formula  case  method  remark  surface energy σ [J m-2]
rutile VO₂  (100)-oriented surface, film thickness 9.1 Å  GGA-PBE  doubtful: it includes the strain energy of another functional's geometry  0.59